## alpha-alumina, germanium–zirconium defect pair (Ge(Al)–Zr(Al)), charge +1, spin 1/2, about C3 symmetry, nucleus: Al with 6 O at 1.83 to 1.98 Å, 3.41 Å from the atom with the most spin, mean of 3 alike
PBEsol on HSE06 geometries results
remark: this charge is never the stable one
quadrupole coupling eQVzz/h of ²⁷Al: 2.74 MHz
net spin on the atom (in its Voronoi cell): 0.002 electrons

## wurtzite AlN (P63mc), Ge on Al's site next to a vacancy of Al, charge -1, spin 1/2, about Cs symmetry, nucleus: Al with 4 N at 1.87 to 1.91 Å, 1.87 Å from the atom with the most spin
r2SCAN on HSE06 geometries results
quadrupole coupling eQVzz/h of ²⁷Al: 5.02 MHz
net spin on the atom (in its Voronoi cell): -0.001 electrons